compound  space group  system  functional  remark  result
monoclinic hafnia  -  barium substituting for hafnium (BaHf), spin magnetic moments of 0 and 1 μB in charge states 0 and -1, respectively  HISS  one charge is never the lowest (negative U)  total mass-weighted distortion ΔQ (0/-1) 4.69 amu^½ Å; largest atom displacement on changing charge state, 0/-1 0.47 angstrom
β-Si3N4  P63/m  Ta on Si's site, net spin 1 μB at charge -2 and 0 μB at charge -3  HSE06  -  total mass-weighted distortion ΔQ (-2/-3) 6.25 amu^½ Å; largest atom displacement on changing charge state, -2/-3 0.80 angstrom